Calculated properties

Compound; Symmetry; Case; Theory; Remark; Result
Te diffusion along the Σ5 (310)[001] symmetric tilt grain boundary in fcc Ag; -; -; RPBE; the same calculation in r2SCAN missed its lab check; "E(substitutional Te) − E(most stable Te state there) 0.00 eV; substitutional tellurium–silver vacancy pair energy relative to the most stable tellurium state there 0.17 eV; relative stability of the Te interstitial/interstitialcy (energy above the lowest-energy Te state there) 0.25 eV"
amorphous Al₂O₃ with a surface fluorine density of 7.2 nm⁻²; -; Al atom (bonded to 3 Cl, and to F of the surface) of intact adsorbed AlCl3, coverage 0.90 per nm²; r2SCAN+rVV10; "one small patch, and a learned potential made the glass; the surface is metastable, as it has a lower form; a bond of the surface opens"; "minimum Al–Cl bond length 2.07 Å; max. Al-Cl bond distance 2.24 Å; aluminum–fluorine bond distance to the surface 1.80 Å; height above the topmost non-hydrogen atom of the adsorbate-free surface 1.3 Å"
gas-phase dissociative ionization e⁻ + aniline → Ph + NH2⁺ + 2 e⁻; -; -; r2SCAN-D4//ωB97X-D3(BJ); -; thermochemical onset at 0 K 15.25 eV
gaseous MoCl3Br; -; name: bromotrichloromolybdenum; binary-encounter-Bethe (BEB) theory on Hartree-Fock orbitals with an ωB97M-V threshold; "not checked against measurements; Hartree-Fock's electronic state may differ from DFT's"; "total cross section for ionization by electron impact at 10 eV 0.152 Å²; total cross section for ionization by electron impact at 12 eV 0.471 Å²; total cross section for ionization by electron impact at 15 eV 1.96 Å²; total cross section for ionization by electron impact at 20 eV 6.15 Å²; total cross section for ionization by electron impact at 30 eV 11.5 Å²; total cross section for ionization by electron impact at 50 eV 15.7 Å²"
CH₃NC(CH₃)NCH₂/Co(0001) adsorption system; -; -; RPBE//rev-vdW-DF2; the same calculation in rev-vdW-DF2 missed its lab check; "adsorption energy ΔE_ads (exothermic negative) -0.88 eV; formation energy relative to CH₄(g), NH₃(g) and H₂(g) 5.90 eV"
hexagonal germanium oxide; -; Ga replacing Ge; HSE06; "not converged with the cell's size; the host's gap may be too narrow; not checked against measurements"; "trap level Et − Ev (3+/0) 1.57 eV; trap depth Ec − Et (3+/0) 4.29 eV"
TiN(100) surface carrying 16.8 adsorbed fluorine atoms per nm², with no adsorbates beforehand; -; removal of one surface atom as TiF4(g), 0.71 nm² cell; rev-vdW-DF2//r2SCAN+rVV10; "not checked against measurements; a rebuilt layer, which a real surface needn't reach; an upper bound; the slab may be too thin"; removal energy at the easiest site found, with any ligands taken from the surface 4.48 eV
wurtzite Ga0.75Sc0.25N with In on 8.33% of the cation sites; -; stress-free, one quasi-random Ga32Sc12In4N48 cell; LDA; not checked against measurements; "a 3.266 Å; lattice parameter c 5.195 Å"
gaseous CoO; -; name: cobalt monoxide; binary-encounter-Bethe (BEB) theory on Hartree-Fock orbitals with an ωB97M-V threshold; "not checked against measurements; Hartree-Fock's electronic state may differ from DFT's"; "total cross section for ionization by electron impact at 10 eV 0.181 Å²; total cross section for ionization by electron impact at 12 eV 0.450 Å²; total cross section for ionization by electron impact at 15 eV 0.984 Å²; total cross section for ionization by electron impact at 20 eV 1.86 Å²; total cross section for ionization by electron impact at 30 eV 3.09 Å²; total cross section for ionization by electron impact at 50 eV 4.15 Å²"
aluminium (Al); Fm3̄m; decohesion at a (111) layer of lead atoms substituting for aluminum, 3.63 Pb per nm² or 1 per 4 primitive cells of the plane, neutral cell, cut between atomic planes 2.30 Å apart; r²SCAN; -; "traction at a rigid opening displacement of 0.25 Å 6.85 GPa; traction at a rigid opening displacement of 0.45 Å 8.31 GPa; traction at a rigid opening displacement of 0.65 Å 7.86 GPa; traction at a rigid opening displacement of 0.9 Å 6.68 GPa; traction at a rigid opening displacement of 1.4 Å 4.31 GPa; traction at a rigid opening displacement of 2.2 Å 2.04 GPa"
In DB (neighbors: 2 P, 1 O) near the Al₂O₃/InP(001) interface (In-terminated InP); -; 0.4 Å into the InP from interface 1, the upper cation-terminated (001) face of InP against Al2O3; HISS; "one site in one model; one charge is only metastable; the same calculation in HSE06 failed its lab check on Si and SiC"; (0/-1) charge transition level above the VBM of InP 1.72 eV
amorphous SiO₂ surface with an OH density of 4.1 nm⁻²; -; reaction O-H* + Mo(NMe2)4 → O-Mo(NMe2)3* + HNMe2 (Mo(NMe2)4 = tetrakis(dimethylamido)molybdenum), 1.45 nm² cell, gas at 10 Pa; transition-state theory on ωB97M-V//r2SCAN+rVV10; "r2SCAN+rVV10 missed its lab check on sticking probabilities; an upper limit; no saddle was found; one patch of a glass that a learned potential made; the slab has a lower form"; log10 of the reaction probability per surface collision at 250 °C 0.0
interstitial H near the interface of pseudomorphic Ge on Si(001); -; 2.7 Å into the Si from interface 1, bonded to 1 Ge + 1 Si at charge +1, bonded to 1 Si at charge -1, Fermi level at the VBM of Ge, against H2 molecules; HISS; "one site in one model; its depth differs with its charge; not checked against measurements"; formation energy (q = +1) 1.67 eV
bare Mo(110) slab; -; reacted AlCl3 (split into AlCl (on Mo) and 2 × Cl (on Mo)), coverage 0.89 per nm²; r2SCAN on r2SCAN+rVV10 geometries; other products may be lower; Φ (with adsorbate) 4.99 eV
antipolar orthorhombic (Pbca) Hf₀.₅Zr₀.₅O₂ with Y on 6.25% of cation sites, compensating vacancies on 1.56% and uncompensated vacancies on 1.56% of O sites; -; stress-free, one quasi-random Hf15Zr15Y2O62 cell; HSE06 on r2SCAN+rVV10 geometries; not checked against measurements; "HOMO offset relative to the polar orthorhombic Pca2_1 phase, with levels aligned at the anions -0.02 eV; conduction band edge relative to that of the polar Pca21 phase, with levels aligned at the anions -0.04 eV"
3C-carborundum; -; Cl replacing C, 3C polytype, charge +2, spin 1/2, about Td symmetry, nucleus: C with 4 Si at 1.88 to 1.89 Å, 3.27 Å from the atom with the most spin, mean of 12 alike; PBEsol on HSE06 geometries; the cell is far too small for this state; "isotropic HFCC for ¹³C 2.72 MHz; anisotropic ¹³C HFC A_aniso (A∥ = A_iso + 2A_aniso) -0.03 MHz; spin-up minus spin-down electron count in the atom's Voronoi cell 0.003 electrons"